Simulation summary

| Crystal | System | Theory | Effective coordination number of Gd | Mean bond length of Gd [Å] | Effective coordination number of Zr | Mean bond length of Zr [Å] | Effective coordination number of O | Mean bond length of O [Å] |
|---|---|---|---|---|---|---|---|---|
| antipolar orthorhombic (Pbca) ZrO2 with Gd on 12.5% of the cation sites and compensating vacancies on 3.12% of the O sites | clamped to the polar phase's (111) plane at -2% biaxial strain, in its own lowest orientation, one quasi-random Zr28Gd4O62 cell | r2SCAN+rVV10 | 7.0 | 2.319 | 6.6 | 2.134 | 3.4 | 2.148 |